Computed values

Within DFT (LDA), MgZr3 [P63/mmc] is found to have a calculated band gap of 0.00 eV.
ordered LaP₀.₂₅As₀.₂₅Sb₀.₅ [#10] (+0.5% strain applied along the [001] axis) was studied in TM, where its calculated band gap equals 0.00 eV.
MoMn₅ [#12] was studied in PBEsol+DMFT, where its largest lasting moment of a d shell in the paramagnet equals 1.632 μB, its largest instantaneous moment of a d shell equals 2.495 μB and its mass enhancement of the quasiparticles equals 2.592.
In3Al2P4Sb [R3m] was studied in GFN1-xTB (tight binding), where its volume equals 24.5 Å³ per atom.
Zr2MgIn [Pmmm] was studied in DFT-HSE06 (remark: without LO-TO splitting), where its highest zone-center phonon equals 251 cm⁻¹.
Within MACE-MPA-0 (machine-learned potential), Ti2MoC [C2/m] (on the lattice of Ti2NbC) is found to have a lowest optical phonon at the zone centre (negative if imaginary) of 89.61 cm⁻¹.
Mg₂PbSiPAs₃ [#1] was studied in DFT-r2SCAN, where its formation energy equals -0.35 eV per atom.
Within DFT-HSE06, AgCuCdSiSe₄ [#82] (with the lattice vectors of AgCuZnSiSe₄) is found to have a calculated smallest direct gap of 1.665 eV.
Within DFT-r2SCAN, KRhSe₂ [#160] (remark: without LO-TO splitting) is found to have a highest zone-center phonon of 229 cm⁻¹.
ScAlSi [#63] was studied in DFT-HSE06 (remark: without LO-TO splitting), where its highest zone-center phonon equals 400 cm⁻¹.
Within TM, Pb4CdTe5 [I4/m] is found to have a formation energy of -0.36 eV per atom.
Within SCAN0, ordered Si₀.₅Sn₀.₅ [#187] (at 1 GPa) (remark: doubtful: the cell may not be fully relaxed) is found to have a calculated smallest direct gap of 1.521 eV.
Within DFT-PBEsol, Nb₂AuC [#166] (biaxial ε_∥ = +1.5%, (101̄0) plane) is found to have a volume of 14.9 Å³ per atom.
Within BEEF-vdW, wurtzite BAs [P63mc] (+0.5% biaxial strain in the (10-10) plane) is found to have an energy relative to the unstrained cell of 0.718 meV/atom and a mean in-plane stress, positive in tension of 1.685 GPa.
Within MS-PBEl, KAgO₂ [#12] is found to have an electron effective mass of 0.92 electron masses.
Nb₅Ni [#65] (biaxially strained by +2% in the (001) plane, cell otherwise fixed) was studied in DFT-HSE06, where its density of states within about 0.2 eV of the Fermi level equals 0.738 states/eV per atom, its energy relative to the unstrained cell equals 17.35 meV/atom and its mean in-plane stress, positive in tension equals 7.877 GPa.